Simulation summary

We ran r²SCAN on a sheet of SnPb3S2Se2 (remark: doubtful) and found that its electron affinity is 2.64 eV.

When a sheet of InGaSSe (R3m) (4 layers) is calculated with rev-vdW-DF2 (remark: doubtful), the electron affinity is 6.03 eV.

When L12 In3Sc is calculated with LDA+SOC (remark: doubtful), the density of states within about 0.2 eV of the Fermi energy is 0.516 states/eV per atom and the Fermi velocity averaged over the Fermi surface is 5.604 10⁵ m/s.

When a neutral Zr monovacancy (site 2 of 2) in rhombohedral zirconium(IV) carbide (R3m, No. 160) (C-rich environment, 28 atoms per supercell) is calculated with rev-vdW-DF2, the E_form is 5.00 eV.

We ran LDA on a hexagonal CNb2O(11-20) slab (P-6m2, No. 187) (slab thickness = 9.0 Å) (remark: doubtful: it includes the strain energy of another functional's geometry) and found that its surface energy per unit area is 3.05 J m⁻².

When GeSi2N4 (P21/m) is calculated with GLLB-SC, the calculated electronic band gap is 5.72 eV.

We ran PBEsol+SOC on monoclinic GeHfN8Si2Sn2 (Pm, No. 6) (remark: doubtful: it includes the strain energy of another functional's geometry) and found that its enthalpy of formation is -0.56 eV/atom.

We ran GGA-PBE on a monoclinic Ge2SnTe3(010) slab (Cm, No. 8) (slab thickness = 4.3 Å) and found that its surface energy per unit area is 0.16 J m⁻².